{"formula": "LiDy4S5", "sg": "I4/m", "xc": "r2SCAN+rVV10", "remark": "4f moments left out", "magnetic moment per atom [Bohr magnetons per atom]": 0.00}
{"formula": "Ca12V7WO32", "sg": "P1", "xc": "PBE0", "magnetic moment per atom [Bohr magnetons per atom]": 0.02}
{"formula": "cryolite-type Na3ScCl6", "xc": "r2SCAN+rVV10", "magnetic moment per atom [Bohr magnetons per atom]": 0.00}
{"formula": "YTiSbO6", "sg": "Pna21", "xc": "DFT (r2SCAN)", "magnetic moment per atom [Bohr magnetons per atom]": 0.00}